Computed values

formula, symmetry, system, theory, result
β-InSe, -, +1.5% biaxial strain parallel to (0001), PBE+D3(BJ), strain-induced change in total energy 2.752 meV/atom; average in-plane stress (σxx + σyy)/2 (tensile > 0) 1.054 GPa
SiCl₃, C2/m, applied [010]–[100] shear of +6.75%, MACE-MPA-0+D3(BJ) (machine-learned potential), strain-induced change in total energy 1.931 meV/atom; stress in shear 0.279 GPa
SnGeSe2, R-3m, +3.6% shear strain between [11-20] and [1-100], rev-vdW-DF2, strain-induced change in total energy 3.812 meV/atom; stress in shear 1.316 GPa
NbW₂Ge₃Si₃, I4mm, +1% biaxial strain parallel to (100), PET-OMAD-S (machine-learned potential), strain-induced change in total energy 3.336 meV/atom; average in-plane stress (σxx + σyy)/2 (tensile > 0) 3.620 GPa